Computed values

Ag2CdGeS4 in I-42m | r²SCAN | magnetic moment per atom: 0.00 Bohr magnetons per atom
Tb$_{2}$NiSb$_{4}$ in No. 115 | r²SCAN (remark: 4f moments left out) | magnetic moment per atom: 0.00 Bohr magnetons per atom